Calculated properties

[HSE03] CoRh2Se2S2 (Imma): calculated band-gap energy = 0.00 eV
[PBEsol+DMFT] (100)-oriented Co2NiAl surface (I-4m2, tetragonal), t_film = 3.6 Å: largest screened d-shell local moment in the paramagnetic phase = 0.903 Bohr magnetons, maximum instantaneous local moment of a d shell = 1.615 Bohr magnetons, quasiparticle mass enhancement 1/Z = 2.353